DFT results

[HSE06 ΔSCF on r2SCAN+rVV10 geometries] hydroxylated h-La2O3(0001) with 10.0 OH nm⁻², surface O atom (bonded to 2 La, and to Hf of the adsorbate; 0.3 Å below the adsorbate-free surface's top heavy atom) beside the adsorbed product of the step O-H* + Hf(NMe2)4 → O-Hf(NMe2)3* + HNMe2, adsorption density 0.83 nm⁻² (remark: its lab check passed, but had no case like this; one of several forms of this termination; the surface is metastable, as it has a lower form; the substrate's O line converged slowly; the product may have lower forms; a little less sure, as it converged slowly): EB(O 1s) − EB(substrate O 1s) = 0.26 eV
[DFT-r2SCAN] ZrO2:Sr (Pca2₁, 3.12% cation-site substitution, 1.56% of O sites vacant for charge balance), film orientation (111), biaxial strain +1%, one Zr31SrO63 SQS, switching path: uniform, via Pbcm, oxygen through the cation planes (remark: not checked against measurements): energy barrier for polarization reversal = 144.3 meV per formula unit, energy difference between the reversed and initial states at fixed dopant positions = -0.2 meV per formula unit, spontaneous polarisation along c, taken as half the switched charge = 67.7 μC cm⁻²
[transition-state theory on ωB97M-V//r2SCAN+rVV10] NH2/NH-terminated amorphous Si3N4 (4.3 NH2/nm², 4.3 NH/nm²), reaction N-H* + Ru(tmm)(CO)3 → N-Ru(CO)3(tmm·H)* (Ru(tmm)(CO)3 = tricarbonyl(trimethylenemethane)ruthenium) at a full inhibitor layer of benzotriazole (bound by benzotriazole + NH2* → C6H4N3* + NH3; 3.4 per nm²), less one molecule per cell,, lateral cell area 1.16 nm², under 10 Pa of gas (remark: not checked against measurements; from a constrained structure, not a true saddle; its edge-sharing tetrahedra may be unusually reactive; one patch of a glass that a learned potential made; the product can fall back, so it assumes a further step that takes 1 s; the slab has a lower form; the true top may be higher; with estimated vibrations): log10 of the net rate per site in s⁻¹ at 150 °C, ignoring competing reactions = -16.3, log10 of the net rate per site in s⁻¹ at 250 °C, ignoring competing reactions = -15.8, log10 of the net rate per site in s⁻¹ at 350 °C, ignoring competing reactions = -15.4
[DFT-r2SCAN] quartz (SiO2) (P3_221), O interstitial, net charge -2 e (remark: such values missed their lab check; the frozen core may make Si's shifts 10 to 20% too large): initial-state Si 2p core-level binding-energy shift relative to the perfect crystal (single atom 1.7 Å from the defect center, lower value of the 2 inequivalent sites at that distance) = -2.76 eV, Si 2p BE shift vs. defect-free bulk in the initial-state approximation (single atom 1.7 Å from the defect centre, higher-valued of 2 environments at this distance) = -2.70 eV, ΔEB(Si 2p) w.r.t. perfect bulk (initial-state approx., 1 atom, 2.8 Å from defect center) = -1.83 eV, ΔEB(Si 2p) w.r.t. perfect bulk (initial-state approx., 1 atom, 3.0 Å from defect center) = -2.15 eV, ΔEB(Si 2p) w.r.t. perfect bulk (initial-state approx., 1 atom, 3.3 Å from defect center) = -1.43 eV
[HSE06 on r2SCAN geometries] amorphous 3:1:1 indium-gallium-zinc oxide, O atom (bonded to 2 In and 2 Ga at 1.91 to 2.19 Å), undefected host, quenched structure no. 1 (remark: such values missed their lab check; a learned potential made the glass): NQCC C_Q for ¹⁷O = -2.31 MHz
[r2SCAN+rVV10] gaseous bis(trimethylsilyl)tellurium (Te(SiMe3)2), Si atom (bonded to 3 C and Te; one of 2 alike), isolated molecule: d(Si–C) = 1.87 Å, d(Si–Te) = 2.52 Å
[HSE06 on r2SCAN+rVV10 geometries] tetragonal (P42/nmc) Hf0.5Zr0.5O2 with Si on 6.25% of the cation sites, clamped to the polar phase's (111) plane at +1% biaxial strain, in its own lowest orientation, one quasi-random Hf15Zr15Si2O64 cell (remark: not checked against measurements; the tetragonal cell is distorted, and is tetragonal only on average): calculated VBM–CBM gap (counting any defect levels) = 5.8 eV
[HSE06 on r2SCAN geometries] AlN (P6_3mc), ordered alloy formed by replacing 1 out of every 2 Al atoms with Sc, wurtzite, charge-neutral AlScN2 cell, space group P3m1, Sc occupying entire (0001) planes, (10-10)[-12-10] shear with all other stress components relaxed (remark: not checked against measurements; earlier instabilities weren't tested): ideal shear strength (estimated at the r2SCAN peak strain) = 8.23 GPa
[rev-vdW-DF2] the reaction SiHCH3* → SiCH3* + H* on Si-terminated C54-TiSi2(111) (remark: not checked against measurements): ΔE_rxn (species adsorbed separately) = -0.09 eV
[HSE06 (partly with r2SCAN force constants) + T-matrix and Boltzmann transport] periclase (MgO), O-site Cl, defect charge +1, concentration 1e20 cm⁻³, carrier-phonon scattering not included (remark: the same calculation in r2SCAN missed its lab check on dopants that give free carriers; the defect's scattering is probably a little low): lattice thermal conductivity suppression (1 − κL/κL,0) at 300 K = 19 %, thermal resistivity increment ΔW (300 K) = 4.3 m K/kW
[HSE06-D3(BJ)//r2SCAN+rVV10] hydroxylated wurtzite ZnO(0001) surface with a bridging OH density of 5.6 nm⁻², reaction O-ZnEt* + O3 → O-Zn(OOOEt)* (oxidant's insertion; following O-H* + ZnEt2 → O-ZnEt* + C2H6; the grafted Zn is bonded to one O and one OH of the surface), 1.08 nm² surface cell (remark: not checked against measurements; an electron probably moves on adsorption; its electronic state is in doubt; the polar slab has an unscreened field; the surface has already gained unpaired spins): adsorption energy of the reactant before it reacts (negative values mean binding) = -1.24 eV
[HSE06 on r2SCAN geometries] amorphous Ga2O3, O atom (neighbours Ga at 1.86 Å (which has 4 O), Ga at 1.88 Å (4 O), Ga at 1.92 Å (2 O); 2.72 Å from the defect) at an O vacancy holding one H (charge 0; as H on metal; the missing O was bonded to 2 Ga; nearest metals Ga at 1.2 Å, Ga at 2.2 Å, Ga at 3.2 Å, Ga at 3.5 Å and Ga at 3.5 Å) (remark: a learned potential made the glass; this form is never the stable one in HSE06): local s spin magnetization inside the PAW sphere = 0.006 electrons, atomic p spin population (PAW sphere) = 0.021 electrons